Calculated properties

crystal	system	method	remark	lattice strain Δc/c₀ at zero stress [%]	fractional change in lattice spacing normal to c if the supercell were relaxed [%]	linear lattice dilation per unit dopant density [Å³]	calculated strain-only band gap change ΔEg on doping [eV]
Si3Ge (P-4m2) with Pb on 4.17% of the Si sites (1.5×10²¹ cm⁻³)	ordered alloy, periodic array of neutral dopants, site beside 2 Si and 2 Ge, at the undoped r2SCAN lattice, site symmetry mm2	DFT-r2SCAN	not checked against measurements; another form is close in energy, and other methods may prefer it	0.767	0.765	5.08	0.051